Calculated properties

crystal	space group	lab value	theory	remark	result
In2Bi	P63/mmc	-	HSE	without LO-TO splitting	highest phonon wavenumber at q = 0 (without LO–TO splitting) 99 cm^-1
tetragonal O₂Zr	-	O2Zr (tetragonal, P42/nmc): refractive index = 2.05 (film, visible region, approximate)	HSE06+BSE	-	589 nm refractive index with excitonic contributions included 2.403